Simulation summary

Calculations on orthorhombic V4SiC2 in Cmcm with r2SCAN yield a crystallographic density Dx of 5.59 g cm⁻³, an energy relative to competing phases of 54 meV/atom, a cohesive energy of 6.11 eV atom⁻¹ and a DOS(EF) of 0.53 per eV per atom.